formula	symmetry	method	largest atomic moment [μB]	magnetisation [T]	lead of parallel spins over the best other order [meV per magnetic atom]
Ba₂NiO₅Pd	#12	r2SCAN+U	0.84	0.00	-34